Crystal & Symmetry & Case & Theory & Remark & Result \\
\hline
rhombohedral Al$_6$As$_3$GaP$_4$ & #160 & neutral arsenic-site vacancy (site 1 of 3), supercell of 42 atoms & r²SCAN & - & mean outward shift of the defect site's first shell of neighbours -0.269 Å; largest shift of a host atom 0.349 Å \\
orthorhombic Al$_4$As$_2$PSb & #38 & neutral aluminum-site vacancy (next to 2 As and 2 P), vs. pure elements, 32 atoms/cell & HSE06 & doubtful: it includes the strain energy of another functional's geometry & defect formation energy 5.10 eV \\
trigonal AlAs$_6$Ga$_5$In$_2$Sb$_2$ & #156 & distant dopant pair & PBEsol & - & interaction energy of the pair (negative for attraction) -0.208 eV \\
tetragonal Al$_8$CuPt$_2$Rh & #89 & substitutional zinc impurity at the aluminum site, 1 out of 16 & PBEsol & - & lattice constant a 5.987 Å; lattice constant c 5.202 Å; mean distance from the doped site to its 15 nearest neighbours 2.989 Å; change in volume per atom -0.113 % \\
tetragonal HfZn$_3$Zr$_{12}$ & #123 & neutral zirconium on the zinc site (site 1 of 2), supercell of 32 atoms & r2SCAN+D3(BJ)-ATM & - & density of states within about 0.4 eV of the Fermi level 1.064 states/eV per atom \\
trigonal Ag$_2$Cu & #156 & - & LDA & - & density of states within about 0.4 eV of the Fermi level 0.276 states/eV per atom \\
trigonal S$_3$SeSn$_4$Te$_4$ & #156 & substitutional bismuth impurity at the tin site (site 1 of 4), 1 out of 12 & r2SCAN+D3(BJ)-ATM & - & density of states within about 0.4 eV of the Fermi level 0.290 states/eV per atom \\
FrAgSnCl4F2 & C2 & - & PBEsol & - & volume 29.3 Å³ per atom \\